First-principles data

Crystal	System	Theory	Remark	Resistance–area product (RA) [fΩ m²]	Mean reflection coefficient for electrons arriving from the bottom Ru layer [%]	Mean reflection probability, electrons incident from upper NiAl [%]	G/A (Landauer) [×10¹⁵ S/m²]
hcp Ru(0001) / one sheet of graphene / CsCl-type NiAl(110) junction	stacking order bottom→top, 15:18:8 surface-cell matching, strains up to 2.6%, each layer's close-packed direction rotated by 18°, then 19°, relative to the one beneath, sheet aligned by its zigzag rows	PBEsol + Landauer transport	the same calculation in r2SCAN missed its lab check on sharp joins of pure metals; an idealized interface; a lower structure may exist	5.48	90.6	84.5	0.1597